When N_i in monoclinic IGZO (InGaZnO4) (P2/m, monoclinic) (Ga/Zn row ordering, q = +3) is calculated with DFT-r2SCAN (remark: such values missed their lab check), the initial-state O 1s core-level shift (CLS) in binding energy vs. pristine bulk, mean over 2 atoms 1.3 Å from the defect centre is 4.72 eV, the initial-state O 1s core-level shift (CLS) in binding energy vs. pristine bulk, mean over 2 atoms 2.6 Å from the defect centre is 0.77 eV, the initial-state O 1s core-level shift (CLS) in binding energy vs. pristine bulk, mean over 2 atoms 3.0 Å from the defect centre is 0.94 eV, the initial-state O 1s core-level shift (CLS) in binding energy vs. pristine bulk, mean over 2 atoms 3.2 Å from the defect centre is 1.15 eV, the initial-state ΔBE(O 1s) vs. defect-free crystal (single atom at r = 3.4 Å from defect center) is 0.76 eV and the initial-state ΔBE(O 1s) vs. defect-free crystal (single atom at r = 4.0 Å from defect center) is 1.76 eV.